Ni2AgSn, thin film exposing the (100) face, ~9 Å thick ({0001} of the parent hexagonal lattice) by vdW-DF2 => workfunction 4.91 eV
VFeSb [P6_3/mmc, No. 194] by HSE06 hybrid DFT => calculated band gap E_g 0.00 eV
VNi2Ge, thin film exposing the (010) face, thickness ≈ 8 Å, indices referred to the ordered cell by LDA (VWN) => N(E) within ~0.2 eV of E_F 0.810 states/eV per atom
ordered HfS1.5Te0.5 [Pm, No. 6] by r2SCAN+rVV10 (remark: doubtful: the gap is so narrow that the bands may be crossed or inverted) => calculated band gap E_g 0.10 eV
ZrTi2Ni9 [C2/m], Mg substituting for Ti, 1 in 6 by r2SCAN meta-GGA => cell length a 8.902 angstrom, unit cell dimension b 5.137 angstrom, c 6.920 angstrom, average nearest-neighbor distance at the 12-coordinate dopant site 2.608 angstrom, relative change in volume per atom 0.337 %
Ba2CuGeSi2 [Fmmm, No. 69], neutral missing Ge atom (VGe), cell size N_atoms = 24 by r2SCAN+SOC => N(E) within ~0.4 eV of E_F 0.382 states/eV per atom
Hf2Pt2Se3Te5 [P1], V substituting for Pt (site 2 of 2), 1 in 4 by vdW-DF2 (remark: doubtful: it includes the strain energy of another functional's geometry) => ΔE_sub -0.79 eV
SrRuIr2Ga4 [R-3m], Ba substituting for Sr, 1 in 4 by r2SCAN+SOC (remark: doubtful: it includes the strain energy of another functional's geometry) => ΔE_sub 0.36 eV
UNI [P4/nmm, No. 129], two-dimensional (2D) nanosheet, 2 layers thick by HISS => maximum spin magnetic moment on a single atom 1.636 Bohr magnetons
MnTiF6 [Fm-3m, No. 225], (001) face, 7.9 Å thick layer by HISS => ionization energy 9.63 eV
Sc4AuSe3 [P2/c, No. 13], (010) face, 7.7 Å thick layer by HISS (remark: doubtful: it includes the strain energy of another functional's geometry) => surface energy σ 1.33 J/m^2
ordered PbZnSe1.6Te0.4 [P1, No. 1], As on the Se site (AsSe) (site 8 of 8), on 1 of 16 sublattice sites by HSE06 hybrid DFT (remark: doubtful: it includes the strain energy of another functional's geometry) => ΔE_sub 1.96 eV
Sc3O [P6_3/mcm, No. 193] by HISS => N(E) within ~0.4 eV of E_F 0.672 states/eV per atom
V4CuTe8 [F-43m, No. 216], (001) face, 5.4 Å thick layer by PET-OMat-S (machine-learned potential) => surface energy σ 0.29 J/m^2
HfO2 [P42/nmc], Fe substituting for Hf, 6.25% Fe by r2SCAN+rVV10 => total spin moment per cell 4 Bohr magnetons, maximum spin magnetic moment on a single atom 3.240 Bohr magnetons
Zn6S5Te [R3, No. 146] by HISS => calculated largest eigenvalue gap in the neighborhood of the Fermi level 3.330 eV, calculated energy of the lowest unoccupied state relative to the highest occupied state 3.330 eV